formula; space group; system; functional; calculated band gap Eg [eV]
Sn₂HfSc₃C₂; #156; -; LDA; 0.00
W₂SrBaO₈; #119; -; PBE0; 6.88
SnCu₂Rh; #12; -; HISS; 0.00
MgAs2; I4122; at 2 GPa; HSE06; 1.54
Au₃Rb₂KCs₃Br₃; #8; -; HSE06; 3.42
strontium molybdate; #141; using the BaMoO₄ cell parameters; HSEsol; 5.38
Cs₂GeCl₅I; #107; +1.5% (110) biaxial strain, out-of-plane dimension fixed; optB88-vdW; 1.11
NbHfCo₄Si₄; #65; using the Co₄HfZrSi₄ cell parameters; HSE06; 0.00